{"formula": "tetragonal MoPt3", "sg": "I4/mmm, no. 139", "xc": "SevenNet-0 (machine-learned potential)", "formation energy [eV per atom]": -0.33}
{"formula": "monoclinic ordered Sc0.25In0.25Al0.5N", "sg": "C2/m, no. 12", "case": "pressurized to 6 GPa", "xc": "r²SCAN", "lattice constant a [Å]": 10.14, "lattice constant b [Å]": 3.037, "lattice constant c [Å]": 5.216, "density [g/cm³]": 5.662, "mean distance to the nearest neighbour [Å]": 2.093, "shortest distance from N to its first shell of neighbours [Å]": 2.045}